{"compound": "As2B5P2Sb", "space_group": "I-4m2", "method": "PW91", "remark": "doubtful: it includes the strain energy of another functional's geometry", "ΔHf [eV/atom]": -0.02}
{"compound": "Ga4AsSb3", "space_group": "P-43m", "method": "PBE+D3(BJ)", "ΔHf [eV/atom]": -0.14}
{"compound": "C2HfSi", "space_group": "P63mc", "method": "DFT-PBE", "remark": "doubtful: it includes the strain energy of another functional's geometry", "ΔHf [eV/atom]": -0.02}
{"compound": "Al4MoTi", "space_group": "Amm2", "method": "MACE-MPA-0 (machine-learned potential)", "ΔHf [eV/atom]": -0.31}
{"compound": "O8Sn7Zn", "space_group": "Cm", "method": "DFT (r2SCAN)", "remark": "doubtful: it includes the strain energy of another functional's geometry", "ΔHf [eV/atom]": -1.25}
{"compound": "AlCHfNb", "space_group": "P-6m2", "method": "DFT (r2SCAN)", "ΔHf [eV/atom]": -0.71}
{"compound": "BiCaNa3Se4", "space_group": "P-43m", "method": "DFT-PBEsol", "ΔHf [eV/atom]": -0.81}
{"compound": "AlIn3N3Sb", "space_group": "Pm", "method": "vdW-DF2", "remark": "doubtful: it includes the strain energy of another functional's geometry", "ΔHf [eV/atom]": -0.09}
{"compound": "Zr2Si3C5", "space_group": "R3m", "method": "DFT (r2SCAN)", "remark": "doubtful: it includes the strain energy of another functional's geometry", "ΔHf [eV/atom]": -0.13}
{"compound": "O6PbSrTi2", "space_group": "Pmm2", "method": "MACE-MPA-0 (machine-learned potential)", "ΔHf [eV/atom]": -2.89}
{"compound": "AuInMn3O8", "space_group": "Cm", "method": "DFT-PBE", "remark": "doubtful: it includes the strain energy of another functional's geometry", "ΔHf [eV/atom]": -1.35}
{"compound": "MnPtTe2", "space_group": "P-3m1", "method": "DFT-PBE", "ΔHf [eV/atom]": -0.13}
{"compound": "Ge2PbV", "space_group": "P3m1", "method": "DFT (r2SCAN)", "remark": "doubtful: it includes the strain energy of another functional's geometry", "ΔHf [eV/atom]": 0.24}
{"compound": "FeRuV2", "space_group": "P4/mmm", "method": "MACE-MPA-0 (machine-learned potential)", "ΔHf [eV/atom]": -0.20}
{"compound": "Al2O6PbSr", "space_group": "P4/mmm", "method": "DFT-PBEsol", "ΔHf [eV/atom]": -2.33}
{"compound": "wurtzite SZn", "system": "starting prototype: wurtzite", "method": "rev-vdW-DF2", "remark": "doubtful: it includes the strain energy of another functional's geometry", "ΔHf [eV/atom]": -0.90, "experimental value": "SZn (sphalerite, F-43m): formation enthalpy = -206 kJ/mol, or -1.068 eV/atom (298 K)"}
{"compound": "Bi4LaMg4Na", "space_group": "P2/m", "method": "PET-OMat-S+D3(BJ) (machine-learned potential)", "ΔHf [eV/atom]": -0.42}
{"compound": "BaSrNb2O6", "space_group": "P4/mmm", "method": "rSCAN", "remark": "doubtful: it includes the strain energy of another functional's geometry", "ΔHf [eV/atom]": -3.15}
{"compound": "GdNaO6Ti2", "space_group": "I-42m", "method": "DFT-PBEsol", "ΔHf [eV/atom]": -3.11}
{"compound": "NbS4W", "system": "two-dimensional structure", "method": "DFT (r2SCAN)", "remark": "doubtful: it includes the strain energy of another functional's geometry", "ΔHf [eV/atom]": -1.06}
{"compound": "As3Ga6PSb2", "space_group": "Pmm2", "method": "DFT (LDA)", "ΔHf [eV/atom]": -0.23}
{"compound": "AuBiLi2", "space_group": "F-43m", "method": "DFT-PBEsol", "ΔHf [eV/atom]": -0.47}
{"compound": "AlGa3N2P2", "space_group": "Cmm2", "method": "DFT-PBEsol", "ΔHf [eV/atom]": -0.40}
{"compound": "Br2ClCuLi2", "space_group": "P3m1", "method": "PBE+D3(BJ)", "ΔHf [eV/atom]": -1.27}
{"compound": "Pb2ZrTiO6", "space_group": "I4mm", "method": "DFT-PBEsol", "ΔHf [eV/atom]": -2.49}
{"compound": "S8VW3", "space_group": "P-6m2", "method": "PET-OMat-S (machine-learned potential)", "remark": "doubtful: it includes the strain energy of another functional's geometry", "ΔHf [eV/atom]": -0.81}
{"compound": "AlGaHf4", "space_group": "P4/mcc", "method": "DFT-PBE", "ΔHf [eV/atom]": -0.33}
{"compound": "HfSn", "space_group": "Pm-3m", "method": "DFT-PBEsol", "ΔHf [eV/atom]": -0.16}
{"compound": "C2NbTa", "space_group": "P4/mmm", "method": "DFT-PBE", "ΔHf [eV/atom]": -0.64}
{"compound": "HfO6TiZr", "space_group": "P3m1", "method": "DFT (LDA)", "ΔHf [eV/atom]": -3.63}
{"compound": "Sn2BiNbO6", "space_group": "P4/mmm", "method": "WC", "remark": "doubtful: it includes the strain energy of another functional's geometry", "ΔHf [eV/atom]": -1.37}
{"compound": "ScB5N6", "space_group": "R32", "method": "PET-OMat-S (machine-learned potential)", "remark": "doubtful: it includes the strain energy of another functional's geometry", "ΔHf [eV/atom]": -1.00}